DFT results

crystal; symmetry; case; theory; result
MgCaSb2; Pnma, #62; -; r2SCAN meta-GGA; "shear modulus 27 GPa; modulus of elasticity in tension 66 GPa"
ordered Hg0.25Zn0.75Se; Pmn2_1, #31; -; HSE06 hybrid DFT; theoretical electronic band gap 1.70 eV
Zn2CdMg2Se5; Cmc2_1, #36; (310)-oriented surface; r2SCAN+rVV10; γ_surf 0.52 J/m^2
AlCuSeS; I2_12_12_1, #24; elements: S and Se; r2SCAN meta-GGA; minimum S/Se site-exchange energy -0.03 eV